Simulation summary

| Formula | Symmetry | Method | Result |
|---|---|---|---|
| CCaLa2 | P-3m1 | r²SCAN | elastic constant (C11) 63.5 GPa; elastic constant (C12) 30.2 GPa; elastic constant (C13) 12.5 GPa; elastic constant (C33) 58.0 GPa; elastic constant (C44) 4.3 GPa; elastic constant (C14) -1.4 GPa |
| C30H24N4 | P-1 | r2SCAN+rVV10 | electron mass (at 18° from [10−1]) 13 m_e; electron mass (at 25° from [1−11]) 18 m_e; electron mass (at 7° from [110]) 24 m_e |
| LiTl4Y3 | R-3m | r²SCAN | absorption of a small sphere in water (400 to 700 nm) 17 μm²/μm³; absorption of a small sphere in water (700 to 1350 nm) 5.0 μm²/μm³ |
| BaCo4Sb2O12 | I4/m | r2SCAN+U shifted to the HSE06 gap | onset of direct absorption at 1 per μm 3.79 eV; theoretical onset above band gap 0.06 eV; onset of direct absorption at 10 per μm 4.29 eV; direct absorption at 589 nm 0.00 per μm; efficiency of an ideal solar cell 0.5 μm thick by direct absorption 0.3 % |
| Ca2O3Pd | Immm | r²SCAN | electrons per atom (filled shells, Pd 4d) 8.5; band centre from the valence band top (filled shells, Pd 4d) -2.88 eV; electrons per atom (filled shells, O 2p) 5.2; band centre from the valence band top (filled shells, O 2p) -3.21 eV |
| Cl5H3IrK2N | Pnma | r²SCAN | electron density of states mass 1.0 m_e; effective density of conduction states at 300 K 2.7e+19 per cm³; distance to the next conduction band 0.00 eV; hole mass 3.6 m_e; hole density of states mass 7.6 m_e; effective density of valence states at 300 K 5.3e+20 per cm³ |
| Ga2LaPd5Y | P4/mmm | r²SCAN | resistivity times mean free path along worst axis 19.6 ×10⁻¹⁶ Ω m² |
| CmTaO4 | P2/c | r²SCAN | gap slope with pressure -31.8 meV/GPa; theoretical gap slope with log volume 4.87 eV; theoretical least direct gap slope with log volume 5.10 eV; log moment slope with log volume 0.05; hydrostatic bulk modulus 153 GPa |
| GeIr2Zn | P4/mmm | r²SCAN | field gradient Vzz (Zn) -2.50 ×10²¹ V/m²; field gradient's asymmetry (Zn) 0.00; quadrupole coupling size (Zn) 7.39 MHz; highest NQR line (Zn) 2.22 MHz; field gradient Vzz (Ge) 0.68 ×10²¹ V/m²; field gradient's asymmetry (Ge) 0.00 |
| Cl2Co2O3Te | P2_1/m | r2SCAN+U+rVV10 | bulk over shear modulus 2.26; longitudinal sound speed 4.33 km/s; transverse sound speed 2.28 km/s; mean sound speed 2.55 km/s; Debye temperature 299 K; minimum lattice thermal conductivity 0.77 W/(m K) |
| ordered K0.5Na0.5BaBO3 | C2/m | HSE | theoretical band gap 5.13 eV |
| Ca5Cu3 | I4/mcm | r²SCAN | width of hyperbolic range 0.00 eV; mean interband ε2 from 800 to 2500 nm 38 |